First-principles data

Task: estimate the HSE06 result for CaYNO (P4/mmm, No. 123).
Answer: calculated minimum direct band gap 1.759 eV

Task: estimate the PBEsol result for Sr2BiO2 (I4/mmm, No. 139).
Answer: min. optical phonon freq. at Γ (imag. as negative) 22.56 cm⁻¹

Task: estimate the PBEsol result for Y4AgCd (P4/mmm).
Answer: min. optical phonon freq. at Γ (imag. as negative) 60.41 cm⁻¹

Task: estimate the HSE06 result for Au3TaSe4 (P-43m, No. 215).
Answer: calculated minimum direct band gap 1.908 eV

Task: estimate the HSE03 result for Ag2CdZrTe4 (I-42m, No. 121).
Answer: calculated bandgap energy 1.13 eV

Task: estimate the PBEsol result for Rh5Cu (P4/mmm, No. 123) (at 12 GPa).
Answer: min. optical phonon freq. at Γ (imag. as negative) 103.2 cm⁻¹

Task: estimate the HSE06+D3(BJ) result for BiRhBr6 (C2, No. 5).
Answer: electron effective mass m* 1.15 m₀

Q: What does r²SCAN give for Sc3NbO (Pm-3m, No. 221)?
A: The E_f is -1.18 eV/atom.